With LAK on r2SCAN geometries, we obtain for a Zn atom (bonded to 4 O; 3.97 Å from the defect) at an O vacancy holding one H (charge -1; as H on metal; the missing O was bonded to 1 Ga and 2 Zn; nearest metals Zn at 1.3 Å, Zn at 2.0 Å, Ga at 2.7 Å, Ga at 3.2 Å and Ga at 3.4 Å) in amorphous Ga-Zn-O with Ga:Zn = 1:2 (remark: such values missed their lab check; a learned potential made the glass; metals trap two of the electrons, and in HSE06 such forms are almost never as stable as charge +1) a quadrupole coupling C_Q of ⁶⁷Zn of 22.3 MHz.
Calculations on the gas-phase conversion of Al(CH3)3 to Al(SiCl3)(CH3)2 via silylation by Si2Cl6 with release of SiCl3CH3 with ωB97M-V//ωB97X-D3(BJ) (remark: not checked against measurements) yield a reaction enthalpy at 298 K of -36.6 kJ/mol, a Gibbs energy of reaction at 100 °C and 1 bar of -42.9 kJ/mol, a Gibbs energy of reaction at 200 °C and 1 bar of -45.0 kJ/mol, a Gibbs energy of reaction at 300 °C and 1 bar of -47.2 kJ/mol and a Gibbs energy of reaction at 400 °C and 1 bar of -49.4 kJ/mol.
Calculations on Ti-doped 3C-SiC (F-43m) with 3.12% of the C sites substituted (1.5×10²¹ cm⁻³) (non-SOC calculation, ordered array of charge-neutral dopants, undoped r2SCAN cell parameters, dopant point group 3m) with TASK on r2SCAN geometries (remark: not checked against measurements) yield a mean energy of the Ti d level in the conduction band (above the valence band edge) of 3.79 eV, a bottom of the Ti d level in the conduction band (above the valence band edge) of 2.83 eV, a top of the Ti d level in the conduction band (above the valence band edge) of 5.86 eV, a filling of the Ti d level in the conduction band of 0.0 % and a share on Ti of the Ti d level in the conduction band of 40 %.
With ωB97X-D3(BJ), we obtain for the gas-phase abstraction reaction of Ti(CH3)Cl3 with SiH3 to give Ti(CH3)Cl2 and SiH3Cl an activation entropy at 298 K and 1 bar (from separated reactants, doublet path) of -152.1 J/(mol K) and a zero-point contribution to the activation enthalpy (from separated reactants, doublet path) of 8.9 kJ/mol.
With r2SCAN+rVV10, we obtain for a vacuum-separated Hf0.5Zr0.5O2 (-111) slab containing 6 cation layers and constructed from the monoclinic structure (space group P21/c) (Hf and Zr in alternate planes, with 2 H2O taken up on each face, doped with 2 La for Hf and 1 O vacancy per 44 Å² cell, dopants in the second cation layer at the face with the higher vacuum level before doping) (remark: not checked against measurements; sensitive to the arrangement of H; the k-mesh can miss a band edge) an ionisation energy (face with the higher vacuum level before doping) of 6.48 eV, an ionisation energy (face with the lower vacuum level before doping) of 6.52 eV, an electron affinity (face with the higher vacuum level before doping) of 2.28 eV, an electron affinity (face with the lower vacuum level before doping) of 2.32 eV and a calculated band gap (counting any surface states) of 4.2 eV.
Calculations on an O atom (bonded to 3 Ga at 1.88 to 1.96 Å) in amorphous In-Ga-O with In:Ga = 1:5 (undefected host, quenched structure no. 6) with LAK on r2SCAN geometries (remark: such values missed their lab check; a learned potential made the glass) yield a quadrupole coupling C_Q of ¹⁷O of 5.28 MHz.
With r²SCAN, we obtain for BP (F-43m) with Se on 3.12% of the P sites (1.3×10²¹ cm⁻³) (periodic array of neutral dopants, at the undoped r2SCAN lattice, no spin-orbit coupling) (remark: the same calculation in HSE06 missed its lab check) a calculated change in the band gap on doping (between the host-like band edges) of -0.015 eV.
With PBEsol on r2SCAN geometries, we obtain for Mg on Ta's site in TaB2 [P6/mmm] (remark: not checked against measurements) a solution energy (against bulk Mg and bulk Ta) of 0.63 eV.
With r2SCAN+rVV10, we obtain for an I atom (bonded to Si, and to Hf of the surface; accepting an H bond from O) of intact adsorbed SiI4 on amorphous HfO2 with 6.7 OH groups/nm² (surface coverage 0.84 nm⁻²) (remark: one small patch, and a learned potential made the glass; at best metastable, as a reacted form is lower) a bond length I-Si of 2.79 Å, a bond length I-Hf (to the surface) of 3.22 Å, a hydrogen-bond length from H to its acceptor (accepted from O) of 2.94 Å and a height above the adsorbate-free surface's top heavy atom of -0.4 Å.
Calculations on random substitution of nickel by copper in NiSi (nickel monosilicide) [Pnma] (concentration 6% on the nickel sublattice, 3.1 per 100 sites overall) with LDA on PBEsol geometries yield a density of states at the Fermi level of 0.28 states/(eV atom).
Calculations on a Ga atom (neighbours O at 1.78, 1.83 and 1.87 Å; nearest metal Ga at 3.00 Å; 1.4 Å from the defect) with the most spin in its sphere at an O vacancy with one H 3.9 Å away (charge 0; as H on metal; the missing O was bonded to 1 In and 2 Ga; the metals nearest to the vacant site are Ga at 1.4 Å, In at 2.2 Å, In at 2.5 Å, In at 2.6 Å and In at 3.6 Å) in amorphous In-Ga-O with In:Ga = 3:1 with LAK on r2SCAN geometries (remark: not checked against measurements; a learned potential made the glass; the isotropic part lacks core polarization; this form is never the stable one in HSE06) yield an isotropic ⁶⁹Ga hyperfine coupling of 1176 MHz, a principal ⁶⁹Ga hyperfine value (smallest in size) of 1105 MHz, a principal ⁶⁹Ga hyperfine value (middle in size) of 1108 MHz and a principal ⁶⁹Ga hyperfine value (largest in size) of 1313 MHz.
With PBEsol ΔSCF on r2SCAN+rVV10 geometries, we obtain for a surface O atom (bonded to Si, and to Cu of the adsorbate; 0.4 Å below the adsorbate-free surface's top heavy atom) beside the adsorbed product of the step O-H* + Cu(dmap)2 → O-Cu(dmap)* + Hdmap (dmap = 1-dimethylamino-2-propoxo) on OH-terminated α-cristobalite SiO2(101) bearing 4.9 single Si–OH groups per square nanometer (surface coverage 0.61 nm⁻²) (remark: its lab check passed, but had no case like this; the product may have lower forms) a core-level O 1s binding energy (from the vacuum level of the adsorbate-free surface, calibrated to one measured line) of 536.31 eV and a core-level O 1s binding-energy shift (relative to the substrate's own line) of -1.63 eV.
With r2SCAN ΔSCF on r2SCAN+rVV10 geometries, we obtain for a surface Al atom (bonded to 3 N, and to Cl of the adsorbate; 1.7 Å below the adsorbate-free surface's top heavy atom; one of 2 alike) beside intact adsorbed TiCl4 on (0001) surface of AlN with three fluorine atoms for every four outermost aluminum atoms (surface coverage 1.00 nm⁻²) (remark: its lab check passed, but had no case like this; the slab has an unscreened polarization field; a bond of the surface opens) a final-state (screening) part of the Al 2p3/2 shift (relative to the substrate's own line) of 0.05 eV.
With rev-vdW-DF2, we obtain for the elementary step H2O* → OH* + H* on the Si termination of tetragonal WSi2(112) at 14.5 nm⁻² O precoverage (simulation cell of 1.24 nm² in the surface plane) (remark: this method missed its lab check on clean surfaces' barriers; the surface itself rearranges; the layer rearranges into a higher form than its reference, and a lower one may exist; the layer has a lower arrangement that the search missed; may include a further rebuilding of the surface; only an estimate, as no saddle converged) an activation barrier from the adsorbed reactant of 1.44 eV.
With LAK on r2SCAN geometries, we obtain for an O atom (bonded to 2 In and 2 Zn; 3.34 Å from the defect) at an O vacancy (charge +2; the missing O was bonded to 1 In, 1 Ga and 1 Zn; nearest metals In at 2.2 Å, Ga at 2.3 Å, Zn at 2.4 Å, Zn at 3.2 Å and Zn at 3.3 Å) in non-crystalline In–Ga–Zn oxide with [In]:[Ga]:[Zn] = 1:1:2 (remark: such values missed their lab check; a learned potential made the glass) a quadrupole coupling C_Q of ¹⁷O of 2.48 MHz.
Calculations on a shorted capacitor of polar (Pca21) HfO2 (001) between Mo(110) electrodes (8 cation planes thick, bcc Mo strained to fit the film, abrupt single-domain model, polarization counted from cubic fluorite) with RPBE on r2SCAN+rVV10 geometries (remark: the same calculation in r2SCAN+rVV10 missed its lab check; includes any change in the interface's bonding) yield a change in the electron barrier on polarization switching (pointing away from the electrode minus toward it) of -0.43 eV.
With HSE06 on r2SCAN geometries, we obtain for an In atom (bonded to 5 O; 2.67 Å from the defect) at interstitial H (charge +1; as a hydroxyl; nearest metals In at 2.3 Å, In at 2.6 Å, In at 2.7 Å, In at 2.7 Å and Ga at 3.0 Å) in amorphous In-Ga-O with In:Ga = 2:1 (remark: such values missed their lab check, which had only other elements; a learned potential made the glass) a quadrupole coupling C_Q of ¹¹⁵In of 198 MHz.
With r²SCAN, we obtain for cubic BN (F-43m) with S at 3.12% of the N positions and a dopant density of 2.7 × 10²¹ /cm³ (neutral dopants in a periodic supercell, undoped r2SCAN lattice parameters, without SOC) (remark: not checked against measurements) a mean energy of the S d level in the conduction band (above the valence band edge) of 7.05 eV, a bottom of the S d level in the conduction band (above the valence band edge) of 6.84 eV, a top of the S d level in the conduction band (above the valence band edge) of 7.21 eV, a filling of the S d level in the conduction band of 0.0 % and a share on S of the S d level in the conduction band of 28 %.
With PBEsol on r2SCAN geometries, we obtain for Au replacing Ti at the peak of the γ-surface path for a 1/3[-12-10] displacement on (10-10) in Ti (titanium) [P63/mmc] (remark: not checked against measurements) a segregation energy (on the site nearest the fault plane, negative if bound) of 0.023 eV and a segregation energy (on the lowest site near the fault, negative if bound) of -0.203 eV.
Calculations on HCOOH* → COOH* + H* on Ru(10-15) precovered with 5.9 C2H5/nm² (simulation cell of 1.35 nm² in the surface plane) with RPBE//rev-vdW-DF2 (remark: the layer has a lower arrangement that the search missed; the search may have missed a lower arrangement of the layer; any barrier to entering the layer is left out) yield an energy of the transition state relative to the gas-phase reactant of 1.84 eV.
Calculations on an interstitial O atom near the interface of a Si4O5N2 layer on Si(001) (0.1 Å from interface 1 in a-Si4O5N2, bonded to 2 Si for q = 0 and to 2 Si for q = -2) with TASK (remark: one site in one model; a metastable level in HSE06; its rebonding leaves an atom further out short of a bond; the same calculation in HSE06 missed its lab check) yield a transition level above valence band of Si (-1/-2) of 0.52 eV.
With RPBE//r2SCAN+rVV10, we obtain for the removal of one surface atom as SiF4(g) on rearranged form of bare C54-TiSi2(001), after adsorbing 30.6 F per nm² (1.57 nm² cell) (remark: not checked against measurements; a rebuilt layer, which a real surface needn't reach; an upper bound) a removal energy (at the easiest site found, with any ligands taken from the surface) of -1.12 eV.
Calculations on Si-Ge bond oxidation by H2O2 + HF in water (SiGe, cluster model SiH2(OH)-GeH3) (3 additional explicit water molecules, 1 M preassociated etchant, stepwise oxidation) with ωB97M-V/SMD//B3LYP-D4 (remark: this method missed its lab check) yield an electronic energy of the reactant complex relative to the separated reactants of -30.2 kJ/mol, an electronic energy of the first transition state relative to the separated reactants (Si-O forms and 5 H transfers) of 17.2 kJ/mol, an electronic energy of the intermediate relative to the separated reactants (adduct) of -14.5 kJ/mol, an electronic energy of the second transition state relative to the separated reactants (Ge-O forms, Si-Ge breaks, O-O breaks and 3 H transfers) of 38.7 kJ/mol and an electronic energy of the product complex relative to the separated reactants of -505.4 kJ/mol.
Calculations on Ru_Si in 4H-silicon carbide (4H polytype, charge +1, spin 1/2, on the hexagonal site of Si, about C1 symmetry, nucleus: Si with 4 C at 1.87 to 1.91 Å, 3.11 Å from the atom with the most spin) with HSE06 (remark: sensitive to the k-mesh; rough, as it's sensitive to the k-mesh; the isotropic part lacks core polarization) yield a principal ²⁹Si hyperfine value (smallest in size) of -14.3 MHz, a principal ²⁹Si hyperfine value (middle in size) of -14.6 MHz and a principal ²⁹Si hyperfine value (largest in size) of -21.7 MHz.